With r2SCAN, we obtain for UV₂ in Fd3̄m, no. 227 (+4.5% [001] uniaxial strain) a lowest optical phonon frequency at Γ (imaginary shown as negative) of 78.24 cm^-1.
Calculations on CsHg4Bi3 in P4/mmm with PET-OMat-S (machine-learned potential) yield a lowest optical phonon frequency at Γ (imaginary shown as negative) of 14.09 cm^-1.